Formula, Symmetry, System, Functional, Remark, Mean electron mass [electron masses]
Tl2HSI, No. 99, -, hybrid DFT (HSE06), -, 0.39
strontium aluminate, No. 40, -, MS1, -, 0.45
CdSrBa2S4, No. 10, -, hybrid DFT (HSE06), -, 0.25
HgSrF4, No. 123, 1 + 1 superlattice, DFT (r2SCAN), -, 0.52
SrMg2O3, No. 164, -, mBEEF, -, 0.75
ZrSrP2O8, No. 12, -, DFT (PBEsol), -, 1.74
Zn2SrCs2Se3S, No. 8, -, DFT (r2SCAN), -, 0.29
Al2SiSe, No. 122, -, DFT (r2SCAN), -, 0.36
GaCdInF6, No. 149, -, DFT (r2SCAN), -, 0.52
SnRhMnTi, No. 216, -, HISS, -, 1.95
LuRb3Cl6, No. 148, -, DFT-LDA, -, 0.44
strontium yttrium oxide, No. 227, -, DFT (PBEsol), -, 0.44
Ti3ZrS8, No. 166, -, OFR2, doubtful: the gap is so narrow that the bands may be inverted, 0.54
Al2GaScO6, No. 160, -, DFT (r2SCAN), -, 0.47
LiNa7S4, No. 6, -, DFT (PBEsol), -, 0.26
CaSr5O6, No. 12, -, mBEEF, doubtful, 0.55
InScY2N4, No. 25, -, revTPSS, -, 0.26
Sr2TlInBr6, R3, -, DFT (PBEsol), -, 1.12
HfLi2BaSe3S, No. 8, -, DFT (PBEsol), -, 0.76
CdZn5S4Se2, P3m1, -, DFT (PBEsol), -, 0.13
SnInNaO4, No. 82, -, TASK, -, 0.49
Ba4H4At3Cl, No. 107, -, SCAN+rVV10, -, 0.52
YRb3I6, No. 148, -, HLE16, doubtful, 8.22
HgMgS2, No. 122, -, mTASK, -, 0.35
GaAlCu2O4, No. 187, 2 + 2 superlattice, DFT (r2SCAN), -, 0.68
TiBaAsPS8, No. 143, -, DFT (r2SCAN), doubtful, 2.17
Al2SiS, No. 122, -, DFT (PBEsol), -, 0.32
VYSe4, No. 88, -, HLE17, -, 1.62
CsLiTeBr5Cl, P1, -, DFT (PBEsol), -, 1.61
Li2SiO3, Cc, -, DFT (r2SCAN), -, 0.55
ZrAg2Cs2S4, No. 21, -, DFT-LDA, -, 0.35
PbCdLi2O4, No. 121, -, DFT (PBEsol), -, 0.19